First-principles data

PET-OMat-S (machine-learned potential) predicts that Al2TiTa (I4/mmm, no. 139) has a lowest zone-center optical phonon frequency (negative if imaginary) of 112.5 cm-1.
GGA-PBEsol gives Y3CuS3TeSe (P-6, no. 174) a lowest zone-center optical phonon frequency (negative if imaginary) of 10.15 cm-1.